Q: What does DFT-PBEsol give for Ti3ZrMg4O12 (P-1, triclinic) (remark: doubtful)?
A: The conduction-band effective mass is 0.97 m₀.

Task: estimate the PET-MAD-S 1.6 (machine-learned potential) result for a sulfur dopant on a chlorine site (site 4 of 4) in W2NCl8 (P-1, triclinic) (1 in every 24 substituted) (remark: doubtful: it includes the strain energy of another functional's geometry).
Answer: substitution energy E_sub 1.0 eV